tetragonal La3MgPd2 (P4/mmm) by r²SCAN -> avg. Bader charge (La) 1.17 e, avg. Bader charge (Mg) -0.46 e, avg. Bader charge (Pd) -1.52 e
Ni2Pt6Ga (P42/mnm) by r²SCAN -> avg. Bader charge (Ni) 0.46 e, avg. Bader charge (Pt) -0.32 e, avg. Bader charge (Ga) 1.00 e
cubic Sr4MgNb3O12 (Im-3m) by r²SCAN -> avg. Bader charge (Sr) 1.64 e, avg. Bader charge (Mg) 1.76 e, avg. Bader charge (Nb) 2.73 e, avg. Bader charge (O) -1.38 e
A15 V3As (Pm-3n) by r²SCAN -> avg. Bader charge (V) 0.50 e, avg. Bader charge (As) -1.49 e
triclinic Ni2GaSeS2 (P1) by r²SCAN -> avg. Bader charge (Ni) 0.64 e, avg. Bader charge (Ga) 1.16 e, avg. Bader charge (Se) -0.69 e, avg. Bader charge (S) -0.87 e
monoclinic B8O (Cm) by r²SCAN -> avg. Bader charge (B) 0.21 e, avg. Bader charge (O) -1.67 e
orthorhombic CaAg3Al2 (Cmmm) by r²SCAN -> avg. Bader charge (Ca) 1.43 e, avg. Bader charge (Ag) -0.93 e, avg. Bader charge (Al) 0.68 e
monoclinic C11H13ClF3N3O4S3 (Cc) by r2SCAN+rVV10 -> avg. Bader charge (F) -0.68 e
monoclinic AuZn5Ga2 (Cm) by r²SCAN -> avg. Bader charge (Au) -0.86 e, avg. Bader charge (Zn) 0.15 e, avg. Bader charge (Ga) 0.07 e
tetragonal Mg10AuBi4 (I4/m) by r2SCAN+rVV10 -> avg. Bader charge (Mg) 1.47 e, avg. Bader charge (Au) -4.55 e, avg. Bader charge (Bi) -2.54 e
ScZnSi (Pnma) by r²SCAN -> avg. Bader charge (Sc) 1.48 e, avg. Bader charge (Zn) -0.24 e, avg. Bader charge (Si) -1.23 e
orthorhombic LiMoO2(PO4) (Pbcn) by r²SCAN -> avg. Bader charge (Li) 0.91 e, avg. Bader charge (Mo) 2.89 e, avg. Bader charge (P) 3.91 e, avg. Bader charge (O) -1.28 e